First-principles data

Compound, Case, Theory, Remark, Isotropic ²⁹Si hyperfine coupling a [MHz], Axial ²⁹Si hyperfine coupling b (A∥ = a + 2b) [MHz]
4H-SiC, "Al_Si–Mg_Si, 4H polytype, charge -1, spin 1, on the hexagonal site of Si and the quasi-cubic site of Si, about Cs symmetry, nucleus: Si with 4 C at 1.85 to 1.89 Å, 3.84 Å from the atom with the most spin, mean of 2 alike", PBEsol on HSE06 geometries, the isotropic part lacks core polarization, 8.53, -0.48